Computed values

optB88-vdW//rev-vdW-DF2 gives the reaction Ru(EtCp)* → Ru* + (EtCp)* on Al/Ru-terminated RuAl(110) (remark: this method puts whole depositions too far uphill) a ΔrE for separately adsorbed species of 1.06 eV.
r2SCAN+rVV10//rev-vdW-DF2 gives the surface reaction CH3CH2I_ads → C2H5_ads + I_ads on Ru(0001) with 5.9 × 10¹⁴ cm⁻² of preadsorbed Cl (surface cell area 1.02 nm²) (remark: not checked against measurements) a ΔrE for separately adsorbed species of -0.94 eV.
r2SCAN+rVV10//rev-vdW-DF2 predicts that SiH2Cl2(ads) → SiH2Cl(ads) + Cl(ads) over Cp-precovered (1.9 per nm²) Ni/Si-terminated NiSi(111) (surface cell area 1.54 nm²) (remark: not checked against measurements; an adsorbed state may be short-lived) has a ΔrE for separately adsorbed species of -1.65 eV.
r2SCAN+rVV10 gives the etch step *AlCl2 + Cl2(g) → *AlCl2-Cl + Cl (on 1 Al and 1 N), where Cl is shared with Al (Cl2 splitting its Cl-Cl bond; once the site has reacted with 2 Cl2) on adsorbate-free AlN(10-10) (0.93 nm² surface cell) (remark: not checked against measurements; other bonds change too; the product is barely a minimum; the product isn't quite the equation's) an E(product) − E(separated reactants) of -3.19 eV.
RPBE//rev-vdW-DF2 gives splitting of SiH2N(CH3)2* into N(CH3)2* + SiH2* on the mixed cobalt/silicon-terminated CoSi2(110) surface (remark: not checked against measurements) a ΔrE for separately adsorbed species of -0.20 eV.
RPBE//rev-vdW-DF2 gives the elementary step CH3CH2CH2* + * → CH3CH2CH* + H* on Rh(100) (remark: not checked against measurements) a ΔrE for separately adsorbed species of -0.22 eV.
PBE0-D3(BJ) on r2SCAN+rVV10 geometries gives the reaction Ti-O + HF → Ti-F + H-O of one molecule with one Ti-O bond in amorphous SrTiO3 (mean over 3 typical bonds) (remark: the same calculation in r2SCAN+rVV10 missed its lab check on reaction energies; a learned potential made the glass; the search is unsure in glasses with a metal; many such bonds gave no path; at some sites the attacked bond doesn't fully break) an energy of reaction from the separated gas molecule and glass, negative when energetically favored of -0.94 eV.
r2SCAN+rVV10//rev-vdW-DF2 predicts that CH3NH* dissociation to CH2NH* + H* over Si-terminated HfSi(210) (lattice constants b < c < a) (remark: not checked against measurements) has a ΔrE for separately adsorbed species of 0.14 eV.
r2SCAN+rVV10 gives the reaction Si-CH3 + H2S → Si-SH + CH4 of one molecule with one Si-CH3 bond in porous organosilicate glass (SiCOH) with two methyl groups to three Si (modelled as Si27C18O45H54) (at one 1.84 Å bond picked for a low transition state, with the attacked Si bonded to 3 O and 1 C, and the leaving C to 3 H and 1 Si at angles of 111°, 111° and 112° to the bond) (remark: this method missed its lab check on reaction energies; the glass is a bond-switching model) a reaction energy ΔE (from the isolated molecule and bare glass, byproduct released as gas, negative if favorable) of -0.66 eV.
rev-vdW-DF2 on r2SCAN+rVV10 geometries gives the reaction P=O + H2 → P(H)-OH of one molecule with one P=O bond in BPSG with an atomic ratio B:P:Si = 3:2:14 (modeled as Si28B6P4O75) (minimum over the sampled bonds of this type) (remark: the same calculation in r2SCAN+rVV10 missed its lab check on reaction energies; the glass is a bond-switching model) an energy of reaction from the separated gas molecule and glass, negative when energetically favored of 0.32 eV.
r2SCAN on r2SCAN+rVV10 geometries predicts that the reaction Si-CH3 + HBr → Si-Br + CH4 of one molecule with one Si-CH3 bond in Si40C44H60 model of a-SiC:H at 42 at% H (avg. over 3 typical bond sites) (remark: the same calculation in r2SCAN+rVV10 missed its lab check on reaction energies; the glass is a bond-switching model) has a reaction energy ΔE (from the isolated molecule and bare glass, byproduct released as gas, negative if favorable) of -1.19 eV.
RPBE//rev-vdW-DF2 gives the reaction Ni(tmeda)Cl2* → Ni(tmeda)Cl* + Cl* on Al-terminated Ni2Al3(10-11) (tmeda: tetramethylethylenediamine) (remark: this method puts whole depositions too far uphill; may be bound too weakly, as this method favours another spin) a ΔrE for separately adsorbed species of -0.83 eV.
r2SCAN+rVV10//rev-vdW-DF2 gives the Al(CH3)I2* → Al(CH3)I* + I* step on a θ-CuAl2(101) slab with mixed Al/Cu termination (remark: this method puts whole depositions too far uphill) a ΔrE for separately adsorbed species of -0.25 eV.
rev-vdW-DF2//r2SCAN+rVV10 predicts that the reaction O-H* + O-Ti(NEt2)3* → (O)2Ti(NEt2)2* + HNEt2 (later ligand exchange; following O-H* + Ti(NEt2)4 → O-Ti(NEt2)3* + HNEt2; the grafted Ti is bonded to one O of the surface) on hydroxylated anatase TiO2(001) with 4.7 terminal OH/nm² (1.28 nm² surface cell) (remark: not checked against measurements) has an energy of reaction to the separated products, best of the sites examined of -0.20 eV.
optB88-vdW//rev-vdW-DF2 predicts that dissociation of adsorbed SiH3Cl into SiH3* and Cl* on Si-terminated NiSi2(111) bearing 5.2 CH2CHCH2 per nm² (surface cell area 1.15 nm²) (remark: not checked against measurements; the surface itself rearranges; the layer has a lower arrangement that the search missed; the search may have missed a lower arrangement of the layer) has a ΔrE for separately adsorbed species of -0.30 eV.
rev-vdW-DF2 predicts that the reaction HCOOH* → CHOH* + O* on Mo(321) precovered with 10.8 F per nm² (1.11 nm² cell) (remark: not checked against measurements) has a ΔrE for separately adsorbed species of -0.64 eV.
RPBE//rev-vdW-DF2 gives the reaction SiHCH3* → CH3* + SiH* on Si-terminated Mo5Si3(110) (remark: not checked against measurements) a ΔrE for separately adsorbed species of 0.43 eV.
optB88-vdW//rev-vdW-DF2 predicts that the reaction Hf(NH2)(Cp)* + H* → Hf(NH2)* + CpH* on Hf/N-terminated HfN(100) (remark: this method puts whole depositions too far uphill) has a ΔrE for separately adsorbed species of 1.83 eV.
RPBE//rev-vdW-DF2 gives the reaction Al(CH3)* → Al* + CH3* on Al/Ni-terminated NiAl(110) precovered with 5.3 Al(CH3) per nm² (surface cell area 0.94 nm²) (remark: this method puts whole depositions too far uphill) a ΔrE for separately adsorbed species of 1.53 eV.
r2SCAN+rVV10//rev-vdW-DF2 gives the splitting of surface-bound SiClF2 into surface-bound SiClF and one fluorine adatom on the molybdenum/silicon-terminated (110) face of tetragonal MoSi2 (remark: not checked against measurements) a ΔrE for separately adsorbed species of 0.62 eV.
ωB97M-V//r2SCAN+rVV10 gives the ligand transfer F* + NbCl5 → Cl* + NbFCl4, which hands Cl to a top Al atom (originally bonded to 5 F) on 5-fold site of α-AlF3(01-12) (1.92 nm² surface cell) (remark: not checked against measurements; the ligand ends on another atom) a ΔE_rxn from the most strongly bound state found to the separated products of 2.17 eV.
PBE0-D3(BJ) on r2SCAN+rVV10 geometries gives the reaction Zn-O + HF → Zn-F + H-O of one molecule with one Zn-O bond in ZnSnO3 (amorphous) (avg. over 3 typical bond sites) (remark: the same calculation in r2SCAN+rVV10 missed its lab check on reaction energies; a learned potential made the glass; the search is unsure in glasses with a metal; many such bonds gave no path; at some sites the attacked bond doesn't fully break; at some sites it includes a lasting rearrangement of the glass) an energy of reaction from the separated gas molecule and glass, negative when energetically favored of 0.03 eV.
rev-vdW-DF2//r2SCAN+rVV10 predicts that the reaction SiH3* + H* → SiH2* + H2(g) (elimination from an adsorbed fragment; the group's H leaves with the other site's H) at the two atoms of one dimer (Si-SiH3 and Si-H) on otherwise H-covered 3C-SiC(001)-2×1 (1.52 nm² surface cell) (remark: not checked against measurements) has an energy of reaction to the separated products, best of the sites examined of 1.77 eV.
rev-vdW-DF2 predicts that AlH2(N(CH3)3)* → AlH(N(CH3)3)* + H* on Pt(111) (remark: this method puts whole depositions too far uphill; a pose with a barely broken bond is lower) has a ΔrE for separately adsorbed species of -3.42 eV.
optB88-vdW//rev-vdW-DF2 gives the reaction (Cp)* → cyclo[CCHCHCHCH]* + H* on Ir(211) precovered with 5.5 O per nm² (1.09 nm² cell) (remark: not checked against measurements) a ΔrE for separately adsorbed species of 0.29 eV.
rev-vdW-DF2 predicts that the reaction AlBr* → Al* + Br* on Al-terminated D023-ZrAl3(110) (remark: this method puts whole depositions too far uphill) has a ΔrE for separately adsorbed species of -0.38 eV.
rev-vdW-DF2//r2SCAN+rVV10 gives the reaction O-H* + WF6 → O-WF5* + HF (first ligand exchange) on chlorinated α-Al2O3(0001) surface: 5.1 terminal Cl per nm², 5.1 bridging OH per nm² (1.37 nm² supercell) (remark: not checked against measurements) a reaction energy at the best site found, after byproduct desorption and relative to the separated reactants of 1.46 eV.
r2SCAN+rVV10//rev-vdW-DF2 gives the reaction SiHCl3* → SiCl3* + H* on Cu(111) (remark: not checked against measurements) a ΔrE for separately adsorbed species of -0.78 eV.
PBE0-D3(BJ) on r2SCAN+rVV10 geometries predicts that the reaction Ta-O + HBr → Ta-Br + H-O of one molecule with one Ta-O bond in Ta2O5 (amorphous) (one typical bond, r = 1.93 Å, θ(Ta–O–Ta) = 135°, nearest neighbors of attacked Ta: 5 O, of leaving O: 2 Ta) (remark: the same calculation in r2SCAN+rVV10 missed its lab check on reaction energies; a learned potential made the glass; other bonds change too; the search is unsure in glasses with a metal; the molecule falls apart with next to no barrier; the attacked bond doesn't fully break; includes a lasting rearrangement of the glass) has an energy of reaction from the separated gas molecule and glass, negative when energetically favored of 1.54 eV.
optB88-vdW//rev-vdW-DF2 gives the reaction HBr* → Br* + H* on Si-terminated NbSi2(10-12) precovered with 6.5 Br per nm² (surface cell area 1.53 nm²) (remark: not checked against measurements; the surface itself rearranges) a ΔrE for separately adsorbed species of -0.64 eV.
RPBE//r2SCAN+rVV10 gives the etch step (*N)2Si(OH)2 + H2O(g) + H2O(g) → (*N)Si(OH)3 + *NH + H2O(g) (H2O breaking the Si-N back bond, with a second H2O as the proton's relay; once the site has reacted with 1 H2O; the site also has a dative bond to *NH2) on (0001)-oriented β-Si3N4 covered by OH and NH species at respective areal densities of 6.0 and 6.0 per nm² (1.50 nm² surface cell) (remark: not checked against measurements; includes the relief of any strain from the step before; the surface is metastable, as it has a lower form) an energy of reaction for infinitely separated reactants and products of 0.81 eV and a reaction energy before product desorption (relative to isolated reactants) of 0.72 eV.
optB88-vdW//rev-vdW-DF2 predicts that the elementary step SiH3Cl* → SiH2Cl* + H* on the Si termination of tetragonal WSi2(112) at 12.9 nm⁻² O precoverage (surface cell area 1.24 nm²) (remark: not checked against measurements; the surface itself rearranges; it may split as it lands; may include a further rebuilding of the surface) has a ΔrE for separately adsorbed species of -0.11 eV.